Within hybrid DFT (HSE06), interstitial H in amorphous In-Ga oxide (In:Ga = 1:2) (mean over 8 sites with 1 In + 1 Ga around the site) (remark: a learned potential made the glass; probably too shallow; leaves out levels buried in the valence band) is found to have an E_KS(H, occupied) − E_C at charge state -1 of -2.39 eV.
Within DD-PBE0, H interstitial in amorphous In-Ti-O (In:Ti = 5:1) (averaged across sites) (remark: a learned potential made the glass; leaves out levels buried in the valence band, so may be too shallow) is found to have an E_KS(H, occupied) − E_C at charge state -1 of -2.87 eV.
Within HSE06 (relaxed in HSE06), H interstitial in amorphous In-Sn-O (In:Sn = 1:1) (averaged across sites) (remark: a learned potential made the glass; probably too shallow; leaves out levels buried in the valence band, so may be too shallow) is found to have an E_KS(H, occupied) − E_C at charge state -1 of -1.76 eV.
H interstitial in amorphous In-Si-O (In:Si = 14:1) (averaged across sites) was studied in HSE06 (relaxed in HSE06) (remark: a learned potential made the glass; probably too shallow; leaves out levels buried in the valence band, so may be too shallow), where its E_KS(H, occupied) − E_C at charge state -1 equals -1.57 eV.
interstitial H in amorphous In-Sn-Zn oxide (In:Sn:Zn = 4:1:1) (mean over sites) was studied in hybrid DFT (HSE06) (remark: a learned potential made the glass; probably too shallow; leaves out levels buried in the valence band, so may be too shallow), where its E_KS(H, occupied) − E_C at charge state -1 equals -1.42 eV.